With rev-vdW-DF2, we obtain for ZrS2O6 (P-3m1) (on the lattice of ZrSe2O6) a compression modulus of 24 GPa.
With MACE-MPA-0 (machine-learned potential), we obtain for Co₃RuNi₄ (No. 123) a compression modulus of 233 GPa.